Simulation summary

amorphous In-Ga oxide (In:Ga = 1:2), O atom (bonded to 3 Ga; to 1 In and 2 Ga without the defect; 2.37 Å from the defect) at an O vacancy holding two H (charge 0; as two H on metals; the missing O was bonded to 4 Ga; nearest metals Ga at 1.6 Å, Ga at 2.1 Å, Ga at 2.3 Å, Ga at 2.3 Å and Ga at 3.2 Å) by LAK on r2SCAN geometries (remark: such values missed their lab check; a learned potential made the glass) -> ¹⁷O quadrupolar coupling constant C_Q -3.36 MHz
α-cristobalite SiO2(101) with 4.9 single silanols per nm², C atom (in C16H42N4Zr; bonded to 3 H and C; one of 8 alike) of reacted Zr(NEt2)4 (turned into C16H42N4Zr (with H2 from the slab, on O)), coverage 0.61 per nm² by HSE06 ΔSCF on r2SCAN+rVV10 geometries (remark: its lab check passed, but had no case like this; other products may be lower) -> C 1s XPS peak position on a binding-energy scale zeroed at the adsorbate-free surface's vacuum level and calibrated with one measured line 290.73 eV
the gas-phase dissociation GaCl(OiPr) → GaCl + OiPr by r2SCAN-D4//ωB97X-D3(BJ) (remark: not checked against measurements) -> bond cleavage energy at 0 K 1.62 eV
the gas-phase oxygen transfer WOF4 + CO → WF4 + CO2 by PW6B95-D3(BJ)//ωB97X-D3(BJ) (remark: the same calculation in ωB97M-V missed its lab check on activation energies; part of the path wasn't followed, so the barrier may be higher; a far lower saddle may exist) -> relative enthalpy ΔH of the singlet TS at 298 K (separated reactants as zero) 156.0 kJ/mol
gas-phase reaction SiMe3(CH2SiMe3) → SiMe3 + CH2SiMe3 by PBE0-D3(BJ) -> ΔH_diss(298 K) of the bond 370.7 kJ/mol, entropy of reaction, ΔS_rxn (T = 298 K, P = 1 bar) 208 J/(mol K)
amorphous Si3N4 with 4.3 NH2 and 4.3 NH per nm², etch step (*N)SiF3 + HF(g) + H2O(g) → *NH + H2O(g) + SiF4(g) (HF breaking the last Si-N back bond, with H2O as the proton's relay; once the site has reacted with 2 HF; the site also has a dative bond to *NH2), at the Si that starts bonded to F at 1.61, F at 1.61, F at 1.63, N at 1.72 and N at 2.15 Å, whose 1.72 Å bond breaks, 1.16 nm² cell by r2SCAN+rVV10 (remark: this method missed its lab check on barriers; a higher saddle may lie on the way; its edge-sharing tetrahedra may be unusually reactive; one patch of a glass that a learned potential made; one site of one small amorphous model; the surface is metastable, as it has a lower form) -> Ea (from the adsorbed state) 1.35 eV, transition state energy ETS referenced to the free reactants 0.18 eV, transition-state energy relative to the adsorbed products 2.14 eV, overall reaction barrier, taken as the greatest climb from any state to a later one on the energy profile including desorption 1.47 eV
gas-phase dissociative electron attachment e⁻ + Hf(OMe)4(CO) → Hf(OMe)4⁻ + CO by PBE0-D3(BJ)//ωB97X-D3(BJ) (remark: not checked against measurements) -> thermodynamic threshold (T = 0 K) 0.81 eV
clean monoclinic HfO2(-111) slab, surface Hf atom (bonded to 6 O, and to F of the adsorbate; 1.2 Å below the adsorbate-free surface's top heavy atom) beside reacted hexafluoroacetylacetone (enol) (split into C5HF6O2 (on Hf) and H (on O)), adsorbate coverage of 0.76 per nm² by r2SCAN+rVV10 (remark: other products may be lower) -> smallest bond length d(Hf–O) 2.01 Å, distance from Hf to its farthest bonded O neighbor 2.27 Å, hafnium–fluorine bond distance to the adsorbate 2.48 Å
gaseous Sn(OtBu), name: (tert-butoxo)tin by binary-encounter-Bethe (BEB) theory on Hartree-Fock orbitals with an ωB97M-V threshold (remark: not checked against measurements) -> rate coefficient for ionization by electron impact (Maxwell–Boltzmann distribution, k_BT_e = 2 eV) 1.3e-15 m³/s, rate coefficient for ionization by electron impact (Maxwell–Boltzmann distribution, k_BT_e = 3 eV) 6.3e-15 m³/s, rate coefficient for ionization by electron impact (Maxwell–Boltzmann distribution, k_BT_e = 5 eV) 2.9e-14 m³/s, rate coefficient for ionization by electron impact (Maxwell–Boltzmann distribution, k_BT_e = 10 eV) 1.3e-13 m³/s
Pt(PF3)4(g) + SiH4(g) → PtSi(s) + 4 PF3(g) + 2 H2(g) by rev-vdW-DF2 (remark: this method missed its lab check, putting depositions too far uphill) -> E_elec(products) − E_elec(reactants) 0.16 eV, ΔrG at 200 °C, pi = 1 bar for every gas -2.91 eV, ΔrG at 300 °C, pi = 1 bar for every gas -3.48 eV, ΔrG at 400 °C, pi = 1 bar for every gas -4.05 eV
amorphous Ta2O5 surface with an OH density of 4.7 nm⁻², reaction [C4H9O3P]H* + MoCl5 → [C4H9O3P]MoCl4* + HCl at a full inhibitor layer of butylphosphonic acid (bound by BuPO3H2 + OH* → PC4H10O3* + H2O; 4.7 per nm²), less one molecule per cell,, cell footprint 1.27 nm², gas pressure set to 10 Pa by transition-state theory on r2SCAN+rVV10 (remark: not checked against measurements; a chelated product may be lower; from a constrained structure, not a true saddle; one patch of a glass that a learned potential made; the products lie above the transition state; the reference layer relaxed to a lower form; the separated products may be too high; the slab has a lower form; with estimated vibrations) -> base-10 logarithm of the per-site net rate in s⁻¹ at 250 °C, assuming no competing reactions 4.1, base-10 logarithm of the per-site net rate in s⁻¹ at 400 °C, assuming no competing reactions 3.8, base-10 logarithm of the per-site net rate in s⁻¹ at 550 °C, assuming no competing reactions 3.4
added Na atom in a-Ta2O5, total charge +1, EF halfway between the band edges, sample mean over cells with the metal at each cell's lowest-energy site by HSE06 on r2SCAN geometries (remark: not checked against measurements; a learned potential made the glass) -> solution energy with a gas-phase Na atom as reference -4.15 eV
amorphous Al2O3 film on amorphous SiO2, Si atom (bonded to 1 H at 1.47 Å and 3 O at 1.59 to 1.69 Å; bonded to the added H; 0.1 Å into the amorphous Al2O3 from the interface) at an O vacancy with added H (charge +1; 0.3 Å into the amorphous Al2O3 from the interface) in a stack by r2SCAN ΔSCF on HSE06 geometries (remark: atoms' shifts narrowly missed their lab check; one small model of the interface; includes a wider rearrangement of the stack; the frozen core made Si's shifts 12% too large in test molecules) -> change in the same atom's Si 2p binding energy on introducing the defect 0.61 eV
reaction H2O + [BF3(OH)]⁻ → HF + [BF2(OH)2]⁻ in aqueous solution, non-ionized species at 1 mol·L⁻¹ in pure water, solvent not modeled explicitly by DLPNO-CCSD(T)/CBS//B3LYP-D4 plus ωB97M-V/SMD solvation (remark: ωB97M-V favors borates' fluorination far too much, to judge by measurements; the continuum hydrates HF too weakly) -> G(products) − G(reactants) at 25 °C 51.4 kJ/mol
a-InGaZnO4, Ga atom (bonded to 5 O at 1.86 to 2.24 Å), no defects, quench #6 by r2SCAN with semicore states (remark: such values missed their lab check; a learned potential made the glass) -> ⁷¹Ga C_Q -24.0 MHz
rearrangement of a ring-shaped C5 cluster adsorbed on Mo(110) into adsorbed CCCCC, ring-C5: a ring of bare carbon atoms by optB88-vdW//rev-vdW-DF2 (remark: the same calculation in rev-vdW-DF2 missed its lab check) -> Ea from the adsorbed reactant 0.36 eV